Q: What does GGA-PBEsol give for ordered InP₀.₅Sb₀.₅ (P3m1) (remark: doubtful)?
A: The density of states within about 0.2 eV of the Fermi level is 0.057 states/eV per atom.

Task: estimate the revPBE result for rock-salt InAs (Fm-3m).
Answer: density of states within about 0.2 eV of the Fermi level 0.567 states/eV per atom and mean Fermi velocity 8.114 10⁵ m/s

Q: What does WC give for ZrZn₃ (Pm3̄m) (on the lattice of TiZn3)?
A: The density of states within about 0.2 eV of the Fermi level is 0.597 states/eV per atom and the mean Fermi velocity is 4.459 10⁵ m/s.

Task: estimate the r²SCAN result for MnNi₂Si (Fm3̄m).
Answer: density of states within about 0.2 eV of the Fermi level 0.516 states/eV per atom, mean Fermi velocity 5.218 10⁵ m/s, spin polarisation near the Fermi level -24.98 % and largest spin moment on one atom 3.681 μB

Q: What does PW91 give for Ti4Si3Ge (P2/m)?
A: The density of states within about 0.2 eV of the Fermi level is 0.516 states/eV per atom.

Task: estimate the DFT-LDA result for Ti₂CN (Pmm2) (+2.4% biaxial strain in the (100) plane).
Answer: density of states within about 0.2 eV of the Fermi level 0.771 states/eV per atom and mean Fermi velocity 2.135 10⁵ m/s

Task: estimate the GGA-PBEsol result for TiCu (P6̄m2) (at 2.5 GPa).
Answer: density of states within about 0.2 eV of the Fermi level 1.035 states/eV per atom and mean Fermi velocity 3.008 10⁵ m/s

Task: estimate the r2SCAN+D3(BJ) result for InBi (P4/nmm).
Answer: density of states within about 0.2 eV of the Fermi level 0.267 states/eV per atom

Q: What does GGA-PBE give for PbCaTa₂O₆ (I4̄2m)?
A: The density of states within about 0.2 eV of the Fermi level is 0.348 states/eV per atom.

Task: estimate the DFT-LDA result for ReMoO₆ (P4mm) (+1% uniaxial strain along [100]).
Answer: density of states within about 0.2 eV of the Fermi level 0.161 states/eV per atom

Q: What does GGA-PBE give for ordered PtGe₀.₅Si₀.₅ (Pmn2₁) (-0.75% uniaxial strain along [010])?
A: The density of states within about 0.2 eV of the Fermi level is 0.228 states/eV per atom.

Q: What does GGA-PBEsol give for Ti₃PtSi₄ (Pm) (+3% biaxial strain in the (001) plane, other dimensions held)?
A: The density of states within about 0.2 eV of the Fermi level is 0.687 states/eV per atom, the energy relative to the unstrained cell is 27.50 meV/atom and the mean in-plane stress, positive in tension is 9.638 GPa.

Task: estimate the LAK result for PbGe2C (R3m) (-0.8% biaxial strain in the (11-20) plane).
Answer: density of states within about 0.2 eV of the Fermi level 0.060 states/eV per atom

Task: estimate the r²SCAN result for stannite-type Cu₂CoSnSe₄.
Answer: density of states within about 0.2 eV of the Fermi level 0.161 states/eV per atom, spin polarisation near the Fermi level 2.01 % and largest spin moment on one atom 2.204 μB

Q: What does GGA-PBEsol give for Zr₄CN₃ (Pm3̄m) (at 7.5 GPa)?
A: The density of states within about 0.2 eV of the Fermi level is 0.283 states/eV per atom, the shear modulus (Hill average) is 187.1 GPa, the Young's modulus (Hill average) is 463.1 GPa, the elastic constant C11 is 647.9 GPa, the elastic constant C12 is 116.8 GPa and the elastic constant C44 is 147.6 GPa.

Q: What does GGA-PBEsol give for C15 NbCo2 (Fd-3m) (+2% biaxial strain in the (001) plane)?
A: The density of states within about 0.2 eV of the Fermi level is 1.618 states/eV per atom, the energy relative to the unstrained cell is 12.17 meV/atom and the mean in-plane stress, positive in tension is 7.622 GPa.

Task: estimate the DFT-LDA result for PtCdSeTe (P4/mmm).
Answer: density of states within about 0.2 eV of the Fermi level 0.407 states/eV per atom and mean Fermi velocity 8.736 10⁵ m/s

Task: estimate the MS2 result for a two-dimensional crystal of ordered GeTe₀.₅SSe₀.₅ (remark: doubtful).
Answer: density of states within about 0.2 eV of the Fermi level 0.284 states/eV per atom

Task: estimate the GGA-PBE result for Cs2LiAsI6 (P4/mmm) (+3% biaxial strain in the (001) plane, other dimensions held).
Answer: density of states within about 0.2 eV of the Fermi level 0.388 states/eV per atom, energy relative to the unstrained cell 8.870 meV/atom and mean in-plane stress, positive in tension 0.978 GPa

Q: What does DFT-LDA give for Ti₂V₂CN (I4̄m2)?
A: The density of states within about 0.2 eV of the Fermi level is 0.591 states/eV per atom.

Q: What does WC give for Ti₂ZrMoSi₄ (Pm) (-1% uniaxial strain along [001])?
A: The density of states within about 0.2 eV of the Fermi level is 0.580 states/eV per atom.

Q: What does GGA-PBEsol give for ordered Zr₀.₅Ti₀.₅Si (Pmmn) (on the lattice of ZrTiGe2)?
A: The density of states within about 0.2 eV of the Fermi level is 0.449 states/eV per atom.

Q: What does GGA-PBEsol give for MoNiCu (P3m1) (on the lattice of CoNiCu)?
A: The density of states within about 0.2 eV of the Fermi level is 0.925 states/eV per atom and the mean Fermi velocity is 4.502 10⁵ m/s.

Task: estimate the GGA-PBEsol result for VMoCo₂Si₂ (P4̄m2) (remark: doubtful).
Answer: density of states within about 0.2 eV of the Fermi level 0.967 states/eV per atom

Task: estimate the AM05 result for AuCuCd₂Si₂ (F222).
Answer: density of states within about 0.2 eV of the Fermi level 0.350 states/eV per atom

Task: estimate the DFT-LDA result for MnMoN₂ (P6₃/mmc).
Answer: density of states within about 0.2 eV of the Fermi level 0.474 states/eV per atom and largest spin moment on one atom 1.812 μB

Q: What does PW91 give for Cd3BiNAs2 (P-6m2) (at 1.5 GPa)?
A: The density of states within about 0.2 eV of the Fermi level is 0.221 states/eV per atom.

Task: estimate the GGA-PBEsol result for Ni₄Mg₃Si₃ (Pm) (on the lattice of Ni4Cd3Si3).
Answer: density of states within about 0.2 eV of the Fermi level 0.283 states/eV per atom

Task: estimate the rev-vdW-DF2 result for AlSbSeTe₂ (R3m) (remark: doubtful).
Answer: density of states within about 0.2 eV of the Fermi level 0.033 states/eV per atom

Task: estimate the GGA-PBEsol result for Cu₄SnAs (P4mm).
Answer: density of states within about 0.2 eV of the Fermi level 0.305 states/eV per atom

Q: What does rSCAN give for Ir2Si (P63/mmc) (at 20 GPa)?
A: The density of states within about 0.2 eV of the Fermi level is 0.429 states/eV per atom.

Q: What does GGA-PBEsol give for Pd₅NiGe₃ (Amm2) (+2.4% uniaxial strain along [010])?
A: The density of states within about 0.2 eV of the Fermi level is 0.237 states/eV per atom, the energy relative to the unstrained cell is 2.709 meV/atom and the uniaxial stress, positive in tension is 2.015 GPa.